First-principles data

Tl$_{2}$Li$_{5}$ in R$\bar{3}$m, cell and coordinates from the r²SCAN meta-GGA | LAK | product ρλ of resistivity and mean free path (constant mean free path, along a): 12.6 ×10⁻¹⁶ Ω m² | product ρλ of resistivity and mean free path (constant mean free path, along c): 12.4 ×10⁻¹⁶ Ω m² | product ρλ of resistivity and mean free path (constant mean free path, from the conductivity's mean over directions): 12.5 ×10⁻¹⁶ Ω m²
CdBa in Pm$\bar{3}$m, cell and coordinates from the r²SCAN meta-GGA | DFT-PBEsol | product ρλ of resistivity and mean free path (constant mean free path): 16.2 ×10⁻¹⁶ Ω m²
Ru$_{2}$Si in Pnma, at the r2SCAN equilibrium geometry, lattice constants ordered b < a < c | r2SCAN + SOC | product ρλ of resistivity and mean free path (constant mean free path, along a): 16.8 ×10⁻¹⁶ Ω m² | product ρλ of resistivity and mean free path (constant mean free path, along b): 9.21 ×10⁻¹⁶ Ω m² | product ρλ of resistivity and mean free path (constant mean free path, along c): 16.7 ×10⁻¹⁶ Ω m² | product ρλ of resistivity and mean free path (constant mean free path, from the conductivity's mean over directions): 13.2 ×10⁻¹⁶ Ω m²
ZrOs in Pm-3m, r2SCAN structure | LAK | product ρλ of resistivity and mean free path (constant mean free path): 22.5 ×10⁻¹⁶ Ω m²
La$_{10}$Si$_{8}$O$_{3}$ in P6/mmm, cell and coordinates from the r²SCAN meta-GGA | DFT-HSE06 | product ρλ of resistivity and mean free path (constant mean free path, along a): 41.6 ×10⁻¹⁶ Ω m² | product ρλ of resistivity and mean free path (constant mean free path, along c): 33.2 ×10⁻¹⁶ Ω m² | product ρλ of resistivity and mean free path (constant mean free path, from the conductivity's mean over directions): 38.4 ×10⁻¹⁶ Ω m²
SnPtLa in P$\bar{6}$2m, cell and coordinates from the r²SCAN meta-GGA | r2SCAN + SOC | product ρλ of resistivity and mean free path (constant mean free path, along a): 76.5 ×10⁻¹⁶ Ω m² | product ρλ of resistivity and mean free path (constant mean free path, along c): 26.3 ×10⁻¹⁶ Ω m² | product ρλ of resistivity and mean free path (constant mean free path, from the conductivity's mean over directions): 46.7 ×10⁻¹⁶ Ω m²
B2 nickel beryllide, cell and coordinates from the r²SCAN meta-GGA | DFT-HSE06 (remark: the lattice has imaginary phonons at 295 K in one or more functionals) | product ρλ of resistivity and mean free path (constant mean free path): 9.00 ×10⁻¹⁶ Ω m²
PbAgLu in P$\bar{6}$2m, cell and coordinates from the r²SCAN meta-GGA | DFT-PBEsol | product ρλ of resistivity and mean free path (constant mean free path, along a): 114 ×10⁻¹⁶ Ω m² | product ρλ of resistivity and mean free path (constant mean free path, along c): 44.8 ×10⁻¹⁶ Ω m² | product ρλ of resistivity and mean free path (constant mean free path, from the conductivity's mean over directions): 75.3 ×10⁻¹⁶ Ω m²
Heusler GaHfNi$_{2}$, cell and coordinates from the r²SCAN meta-GGA | DFT-r2SCAN | product ρλ of resistivity and mean free path (constant mean free path): 10.2 ×10⁻¹⁶ Ω m²
Pd$_{5}$Sr in P6/mmm, cell and coordinates from the r²SCAN meta-GGA | DFT-PBEsol | product ρλ of resistivity and mean free path (constant mean free path, along a): 12.6 ×10⁻¹⁶ Ω m² | product ρλ of resistivity and mean free path (constant mean free path, along c): 7.16 ×10⁻¹⁶ Ω m² | product ρλ of resistivity and mean free path (constant mean free path, from the conductivity's mean over directions): 10.0 ×10⁻¹⁶ Ω m²
Ag$_{2}$SrGe$_{2}$ in I4/mmm | DFT-HSE06 (remark: not checked against measurements) | product ρλ of resistivity and mean free path (constant mean free path, along a): 18.8 ×10⁻¹⁶ Ω m² | product ρλ of resistivity and mean free path (constant mean free path, along c): 12.6 ×10⁻¹⁶ Ω m² | product ρλ of resistivity and mean free path (constant mean free path, averaged over directions): 16.1 ×10⁻¹⁶ Ω m²
Mo$_{3}$Se$_{4}$ in R$\bar{3}$, cell and coordinates from the r²SCAN meta-GGA | LAK | product ρλ of resistivity and mean free path (constant mean free path, along a): 70.0 ×10⁻¹⁶ Ω m² | product ρλ of resistivity and mean free path (constant mean free path, along c): 105 ×10⁻¹⁶ Ω m² | product ρλ of resistivity and mean free path (constant mean free path, from the conductivity's mean over directions): 78.8 ×10⁻¹⁶ Ω m²
antifluorite dirhodium phosphide | DFT-HSE06 (remark: not checked against measurements) | product ρλ of resistivity and mean free path (constant mean free path): 9.67 ×10⁻¹⁶ Ω m²
Nb7Ru6B8 in P6/m, r2SCAN structure | r2SCAN + SOC | product ρλ of resistivity and mean free path (constant mean free path, along a): 42.2 ×10⁻¹⁶ Ω m² | product ρλ of resistivity and mean free path (constant mean free path, along c): 12.6 ×10⁻¹⁶ Ω m² | product ρλ of resistivity and mean free path (constant mean free path, from the conductivity's mean over directions): 23.7 ×10⁻¹⁶ Ω m²
LaHg3 in P63/mmc, r2SCAN structure | r2SCAN + SOC | product ρλ of resistivity and mean free path (constant mean free path, along a): 16.5 ×10⁻¹⁶ Ω m² | product ρλ of resistivity and mean free path (constant mean free path, along c): 16.5 ×10⁻¹⁶ Ω m² | product ρλ of resistivity and mean free path (constant mean free path, from the conductivity's mean over directions): 16.5 ×10⁻¹⁶ Ω m²
SnAuLa in P6$_{3}$mc, cell and coordinates from the r²SCAN meta-GGA | DFT-HSE06 (remark: its Fermi surface is small, so slight doping could change this greatly) | product ρλ of resistivity and mean free path (constant mean free path, along a): 190 ×10⁻¹⁶ Ω m² | product ρλ of resistivity and mean free path (constant mean free path, along c): 398 ×10⁻¹⁶ Ω m² | product ρλ of resistivity and mean free path (constant mean free path, from the conductivity's mean over directions): 230 ×10⁻¹⁶ Ω m²